Simulation summary

Calculations on Br on P's site in InAlP2 (P-4m2) with DD-RSH-CAM yield a shortest Br–Al bond length, q = +2 of 2.69 angstrom, a displacement of Br from the lattice site in charge state +2 of 0.02 angstrom, a shortest Br–Al bond length, q = 0 of 2.46 angstrom and a displacement of Br from the lattice site in charge state 0 of 0.94 angstrom.